DFT results

[r2SCAN] LaMg₃Ni₂ intermetallic [#12]: N(E_F) = 0.50 per eV per atom
[r2SCAN] vanadium rhodium silicide (VRhSi) [#62]: N(E_F) = 0.72 per eV per atom
[r2SCAN] CaAg3Al [P63/mmc]: N(E_F) = 0.41 per eV per atom
[r2SCAN] La2MgAu4Sn [P-3m1]: N(E_F) = 0.83 per eV per atom
[r2SCAN] lutetium copper arsenide (LuCuAs₂) [#129]: N(E_F) = 0.20 per eV per atom
[r2SCAN] Y₃Ga₅ intermetallic [#62]: N(E_F) = 0.46 per eV per atom
[r2SCAN] Cr₂CoRh intermetallic [#139]: N(E_F) = 0.86 per eV per atom
[r2SCAN] Mg₅Pd₄In₄ intermetallic [#87]: N(E_F) = 0.29 per eV per atom
[r2SCAN] scandium iridium silicide (Sc₄Ir₇Si₆) [#229]: N(E_F) = 0.37 per eV per atom
[r2SCAN] NdNiIn4 [Cmcm]: N(E_F) = 0.36 per eV per atom
[r2SCAN] Ba3NiSn4 [Pmmn]: N(E_F) = 0.68 per eV per atom
[r2SCAN] Pd7AgAu4 [P-1]: N(E_F) = 0.87 per eV per atom
[r2SCAN] V₄WPt₅ intermetallic [#123]: N(E_F) = 0.76 per eV per atom
[r2SCAN] Mg₃PdPt intermetallic [#63]: N(E_F) = 0.31 per eV per atom
[r2SCAN] Ag₃GaAl₂ intermetallic [#11]: N(E_F) = 0.25 per eV per atom
[r2SCAN] Ba₃AlSn₃ intermetallic [#12]: N(E_F) = 0.28 per eV per atom